Within r2SCANh, Mg3ZnS4 (P63mc, no. 186) is found to have a net magnetic moment of 0.00 μB per atom.
Within r2SCAN+U+rVV10, CsMnVBr6 (P3m1, no. 156) (remark: the magnetic order is undecided) is found to have a net magnetic moment of 0.00 μB per atom.
chromium(III) fluoride (Pnma, no. 62) was studied in r2SCAN+U, where its net magnetic moment equals 0.00 μB per atom.
Re3S2Br5 (R3) was studied in PBE, where its net magnetic moment equals 0.00 μB per atom.
BaPb2I6 (R-3m, no. 166) was studied in HSE06+D3, where its net magnetic moment equals 0.00 μB per atom.
Within r²SCAN, cubic perovskite rubidium tin iodide is found to have a net magnetic moment of 0.00 μB per atom.
Rb2Ge3O7 (R-3, no. 148) was studied in HSE06, where its net magnetic moment equals 0.00 μB per atom.
La3Ti4O12 (Pm, no. 6) was studied in PBE, where its net magnetic moment equals 0.00 μB per atom.